Crystal, Case, Method, Remark, +2/+1 trap level above the silicon valence band edge [eV]
phosphorus substituting for silicon with added hydrogen close to the interface between SiO2 and Si(001), 2.7 Å into the Si from interface 1, r²SCAN, one site in one model; a metastable level in HSE06; includes a wider rearrangement of the stack; its depth differs with its charge; the same calculation in HSE06 missed its lab check, 0.13